gaseous Si(iBu)F2⁻, singlet, anion of: difluoro(isobutyl)silicon
functional: ωB97X-D3(BJ)
distance from the silicon centre to a ligand carbon atom: 1.947 Å
distance from the silicon centre to a ligand fluorine atom: 1.690 Å
smallest C–Si–F bond angle: 96 degrees
largest angle subtended at Si by C and F: 98 degrees
fluorine–silicon–fluorine angle: 97 degrees

product-side complex on the gas-phase pathway from Al(CH$_{3}$)$_{3}$ + Si(NH$_{2}$)(OSiH$_{3}$)$_{3}$ to Al(CH$_{3}$)$_{2}$(NH$_{2}$) + Si(CH$_{3}$)(OSiH$_{3}$)$_{3}$, singlet; second reactant: a molecular model of an amino group on oxide; surface modeled: silicon oxynitride
functional: ωB97X-D3(BJ)
Si-C internuclear distance for the bond formed in going from reactants to products: 1.84 Å
bond order (Mayer) of the Si–C bond formed on going from reactants to products: 1.23

second transition state in the aqueous cleavage of the Si-C bond of Si(OH)F2-CH2SiH3 (a cluster model of SiC or SiCO) by acid hydrolysis with H3O⁺, 3 further explicit waters, etchant at 1 mol/L, associative path; at this point: Si-C breaks and 3 H transfers
functional: B3LYP-D4/C-PCM
d(Si–C) for the bond to the leaving group: 2.005 Å
abs(ν$_{imag}$): 475 cm-1

intermediate in the aqueous cleavage of the Si-C bond of Si(OH)3-CH2Cl (a cluster model of a low-k film, as made or after a plasma) by OH⁻, 3 further explicit waters, etchant at 1 mol/L, associative path; at this point: adduct
functional: B3LYP-D4/C-PCM
d(Si–C) for the bond to the leaving group: 1.968 Å

intermediate in the aqueous cleavage of the Si-C bond of SiF3-CH(SiH3)2 (a cluster model of SiC or SiCO) by acid hydrolysis with H3O⁺, 3 further explicit waters, etchant at 1 mol/L, associative path; at this point: adduct
functional: B3LYP-D4/C-PCM
d(Si–C) for the bond to the leaving group: 1.866 Å
new Si–O bond length: 1.699 Å
angle between the newly formed bond and the leaving-group bond: 122 degrees

intermediate of the gas-phase ligand exchange Pt(CH3)2(cod) + Si2H6 → PtH(CH3)(cod) + CH3SiH2SiH3, singlet, whose only reacting bonds are the old Pt-C and the new Pt-H; cod: 1,5-cyclooctadiene
functional: ωB97X-D3(BJ)
Si-C internuclear distance for the bond formed in going from reactants to products: 3.01 Å
bond order (Mayer) of the Si–C bond formed on going from reactants to products: 0.06

In(CH$_{3}$)$_{3}$ + SiH$_{2}$I$_{2}$ → In(CH$_{3}$)$_{2}$I + SiH$_{2}$ICH$_{3}$ TS (ligand exchange, gas phase), singlet PES
functional: ωB97X-D3(BJ)
forming Si–C bond length: 2.19 Å
BO_Mayer(Si–C) of the forming bond: 0.68

the transition state of the gas-phase reaction HfCpCl3 + Si(OCH3)(OSiH3)3 → Hf(CH3O)Cl3 + Si(OSiH3)3(cyclo[CHCHCHCHCH]), singlet path; second reactant: a molecular model of a methoxy group; surface modeled: silica
functional: ωB97X-D3(BJ)
remark: another of the model's groups binds in the highest saddle, which may lie too low
forming Si–C bond length: 2.22 Å
BO_Mayer(Si–C) of the forming bond: 0.53

reactant complex of the gas-phase reaction HfCpCl3 + cyclo[OSiH2OSiH2] → Hf(OSiH2OSiH2(cyclo[CHCHCHCHCH]))Cl3, singlet; second reactant: a molecular model of a siloxane ring of two Si; surface modeled: silica
functional: ωB97X-D3(BJ)
Si-C internuclear distance for the bond formed in going from reactants to products: 3.99 Å
bond order (Mayer) of the Si–C bond formed on going from reactants to products: 0.00

intermediate in the aqueous oxidation of the Si-C bond of Si(OSiH3)3-CH3 (a cluster model of a low-k organosilicate) by HO2⁻, 3 further explicit waters, etchant at 1 mol/L, multistep oxidation; at this point: adduct
functional: B3LYP-D4/C-PCM
d(Si–C) for the bond to the leaving group: 1.878 Å

gaseous Si2Me6⁺, doublet, cation of: hexamethyldisilane
functional: ωB97X-D3(BJ)
distance from the silicon centre to a ligand carbon atom: 1.849 Å
Si-Si internuclear distance: 2.601 Å
C-Si-C angle (at the central atom): 116 degrees
smallest C-Si-Si angle (at the central atom): 101 degrees
largest C-Si-Si angle (at the central atom): 102 degrees

gaseous SiMe(OEt)3⁺, doublet, cation of: triethoxy(methyl)silane
functional: ωB97X-D3(BJ)
distance from the silicon centre to a ligand carbon atom: 1.821 Å
minimum Si–O distance between central atom and ligand: 1.606 Å
center-to-ligand d$_{max}$(Si–O): 1.794 Å
smallest C–Si–O bond angle: 106 degrees
largest angle subtended at Si by C and O: 119 degrees
smallest O–Si–O valence angle: 97 degrees

second transition state in the aqueous cleavage of the Si-C bond of SiF3-CH3 (a cluster model of a low-k organosilicate) by HF2⁻, 6 further explicit waters, etchant at 1 mol/L, associative path; at this point: Si-F forms and H transfer
functional: B3LYP-D4/C-PCM
d(Si–C) for the bond to the leaving group: 1.870 Å
abs(ν$_{imag}$): 109 cm-1
forming Si–F bond distance: 2.441 Å
angle between the forming bond and the leaving-group bond: 179 degrees

gas-phase ligand-exchange reaction Co(CH$_{2}$CHCH$_{2}$)(CO)$_{3}$ + SiH$_{3}$N(CH$_{3}$)$_{2}$ → Co(N(CH$_{3}$)$_{2}$)(CO)$_{3}$ + SiH$_{3}$CH$_{2}$CHCH$_{2}$
functional: ωB97X-D3(BJ)
new Si–C bond length in the second product: 1.88 Å
BO_Mayer(Si–C) of the new bond in product 2: 1.03
Hirshfeld partial charge q(Si) in the second product: 0.31 e

gaseous Si(CH2Ph)F3, name: (benzyl)trifluorosilane
functional: ωB97X-D3(BJ)
distance from the silicon centre to a ligand carbon atom: 1.839 Å
distance from the silicon centre to a ligand fluorine atom: 1.585 Å
smallest C–Si–F bond angle: 111 degrees
largest angle subtended at Si by C and F: 112 degrees
smallest F–Si–F valence angle: 107 degrees
largest angle subtended at Si by two F atoms: 108 degrees

second transition state in the aqueous cleavage of the Si-C bond of Si(OH)3-CH=CH2 (a cluster model of a low-k film, as made or after a plasma) by HF, 3 further explicit waters, etchant at 1 mol/L, associative path; at this point: Si-C breaks and H transfer
functional: B3LYP-D4/C-PCM
d(Si–C) for the bond to the leaving group: 2.130 Å
abs(ν$_{imag}$): 1176 cm-1

vapor-phase conversion of SiH$_{3}$N(CH$_{3}$)$_{2}$ and Al(C$_{2}$H$_{5}$)$_{3}$ into SiH$_{2}$(CH$_{2}$CH$_{3}$)(N(CH$_{3}$)$_{2}$) and AlH(C$_{2}$H$_{5}$)$_{2}$ via exchange of ligands
functional: ωB97X-D3(BJ)
length of the newly formed Si–C bond in the first product: 1.87 Å
Si–C Mayer bond order in the first product (new bond): 1.07
Si Hirshfeld charge (first product): 0.35 e
new Al–H bond length in the second product: 1.60 Å
BO_Mayer(Al–H) of the new bond in product 2: 0.95
Hirshfeld partial charge q(Al) in the second product: 0.54 e

gas-phase insertion Si(CH3)3(N(CH3)2) + SiCl2 → CH3N(CH3)Si(CH3)2SiCl2CH3
functional: ωB97X-D3(BJ)
Si···C separation in the product after cleavage of this bond: 3.64 Å
MBO of the broken Si–C bond in the product: 0.00
Si-Si distance (new bond in the product): 2.33 Å
Si-Si Mayer bond order (new bond in the product): 0.87
distance between the newly bonded Si and C atoms in the product: 1.86 Å
Mayer bond order between the newly bonded Si and C atoms in the product: 1.16

second transition state in the aqueous cleavage of the Si-C bond of Si(CH2SiH3)(OH)2-CH2SiH3 (a cluster model of SiC or SiCO) by F⁻, 3 further explicit waters, etchant at 1 mol/L, associative path; at this point: Si-C breaks and H transfer
functional: B3LYP-D4/C-PCM
d(Si–C) for the bond to the leaving group: 2.780 Å
abs(ν$_{imag}$): 276 cm-1

transition state of the gas-phase silylation Pt(CH3)3Cp + Si2H6 → Pt(SiH3)(CH3)2Cp + SiH3CH3, singlet PES
functional: ωB97X-D3(BJ)
forming Si–C bond length: 2.85 Å
BO_Mayer(Si–C) of the forming bond: 0.06

intermediate in the aqueous cleavage of the Si-C bond of SiF3-CH3 (a cluster model of a low-k organosilicate) by HF, 1 further explicit water, etchant at 1 mol/L, associative path; at this point: adduct
functional: B3LYP-D4/C-PCM
d(Si–C) for the bond to the leaving group: 1.853 Å

gaseous SiMeCl, name: chloro(methyl)silicon
functional: ωB97X-D3(BJ)
Si–C interatomic distance: 1.885 Å
Si–Cl interatomic distance: 2.089 Å
C–Si–Cl angle: 98 degrees

gaseous Si(nPr)Cl3
functional: PBE0-D3(BJ)
distance from the central Si to the ligand C atom: 1.847 Å
distance from the central Si to the ligand Cl atom: 2.042 Å
IAO partial charge of the central Si atom: 1.16 e
q(Si) of the central atom from Bader analysis: 2.90 e

gaseous SiMeBr3, name: tribromo(methyl)silane
functional: ωB97X-D3(BJ)
Si–C interatomic distance: 1.844 Å
distance from the silicon centre to a ligand bromine atom: 2.197 Å
smallest Br–Si–Br valence angle: 108 degrees
largest angle subtended at Si by two Br atoms: 109 degrees
smallest Br–Si–C bond angle: 110 degrees
largest angle subtended at Si by Br and C: 111 degrees